DFT results

AgSn [I4/m], (110) surface, 7.5 Å film | r²SCAN | electron work function 4.27 eV
RhRuSnZn (110) [F-43m], slab thickness = 6.5 Å | HISS+SOC | electron work function 4.65 eV
AsHfRh (010) [Pnma], slab thickness = 7.8 Å | AM05 | electron work function 4.05 eV
C2F3Sc4 [P-3m1], 2D form, number of layers: 2 | r²SCAN | electron work function 3.68 eV
Ni3Pd (010) [C2/m], slab thickness = 6.4 Å | PBEsol | electron work function 4.66 eV
Co5Ti (100) [Cmmm], slab thickness = 3.5 Å | r²SCAN (remark: doubtful) | electron work function 4.11 eV
CoRuY2, thin film exposing the (110) face, about 7 Å thick, with platinum in place of the outermost cobalt | HSE06 (remark: doubtful) | electron work function 3.58 eV
Al4CoIrRh2 (10-10) [R-3m], slab thickness = 4.8 Å | HSE06 | electron work function 4.56 eV
LuAu3 [Pmmn], (100) surface, 9.8 Å film | HISS+SOC | electron work function 4.37 eV
Cd3Zr (111) [Pm-3m], slab thickness = 12.5 Å | PBEsol | electron work function 3.75 eV
DyCd [Pm-3m], (110) surface, 7.9 Å film | PBEsol | electron work function 3.46 eV
CaPt2AlSi [P4/nmm], (100) surface, 4.1 Å film | HSE06 (remark: doubtful) | electron work function 3.45 eV
Co8Mo (001) [I4/mmm], slab thickness = 3.5 Å | r²SCAN (remark: doubtful: the cell isn't fully relaxed) | electron work function 4.52 eV
GaLa3Si (010) [P2_1/m], slab thickness = 9.7 Å | optB88-vdW | electron work function 3.36 eV
Y2Ni2Te [P-6m2], (11-20) surface, 6.0 Å film | LDA | electron work function 3.97 eV
Hf5Ru6Zr (010) [Cmmm], slab thickness = 13.6 Å | r²SCAN | electron work function 4.31 eV
Ga3Ge2La3Pd (10-10) [P-62m], slab thickness = 12.5 Å | HSE06 | electron work function 2.53 eV
NiScSn (100) [Pnma], slab thickness = 9.9 Å | HSE06 | electron work function 4.38 eV
HfRhNiZn [I-4m2], (100) surface, 8.1 Å film | AM05 | electron work function 3.86 eV
WRh, (110) film, about 8 Å thick ({100} on the underlying cubic axes), with Ir for the outermost Rh | r²SCAN | electron work function 4.91 eV
Au2CaMg (11-20) [R-3m], slab thickness = 9.3 Å | PBEsol | electron work function 3.65 eV
Mo2Se4Te2Zr, neutral molybdenum-site vacancy (next to 5 Se and 1 Te) in a sheet, 27 atoms/cell | PBEsol (remark: doubtful) | electron work function 4.93 eV
Nb2WMo4 [Fmm2], (100) surface, 6.3 Å film | PBEsol | electron work function 3.96 eV
CuO4Y2 (110) [Cmce], slab thickness = 7.4 Å | HSE06 | electron work function 4.55 eV
HfSiTi (10-10) [P-62m], slab thickness = 18.0 Å | OFR2 | electron work function 3.81 eV
MnIr2Al3 [P4/mmm], (101) surface, 11.2 Å film | HSE06 | electron work function 4.24 eV
ordered Sr1.5Ca0.5Zn (110) [P4/mmm], slab thickness = 8.2 Å | PBEsol | electron work function 2.76 eV
Ba2LaRh [P4/nmm], (100) surface, 6.1 Å film | HSE06 | electron work function 2.44 eV
Co2TlSe2 [I4/mmm], (101) surface, 7.3 Å film | LDA | electron work function 4.33 eV
CoGa3Ni2 (110) [P4/mmm], slab thickness = 8.0 Å | HSE06 | electron work function 4.73 eV
IrPdSnZn (100) [I-4m2], slab thickness = 8.3 Å | r2SCAN+SOC | electron work function 4.56 eV
Hf3Ge2 [P4/mbm], (101) surface, 9.7 Å film | MS1 | electron work function 3.71 eV